DFT results

OF2 [Pnma], at p = 6 GPa by r²SCAN+D3(BJ) (remark: doubtful) -> computed energy gap 2.7 eV
TaPt2S3Se3 [P3m1] by r²SCAN+rVV10 -> computed energy gap 0.0 eV